Computed values

| crystal | symmetry | method | remark | alloy formation enthalpy from the C2/c parent compounds SrSe₂ and SrTe₂ [meV/atom] |
|---|---|---|---|---|
| SrTeSe | Cc | r2SCAN+D3(BJ) | doubtful: it includes the strain energy of another functional's geometry | 20.27 |